Simulation summary

reidite (ZrSiO4) (I41/a), (001) surface, 7.8 Å film; PBEsol; E_surf: 1.09 J/m2
face-centered cubic Al; PET-OMat-S (machine-learned potential); bulk modulus B: 76 GPa; vs observed: bulk modulus = 70 GPa (typical value)
monoclinic Bi2Sb2Se3S3 (#8), two-dimensional crystal, 1L nanosheet; PBE0@PBE; theoretical energy gap: 1.85 eV
tetragonal Zr3HfPb4O12 (#107); SevenNet-0 (machine-learned potential); ΔEf: -2.49 eV/atom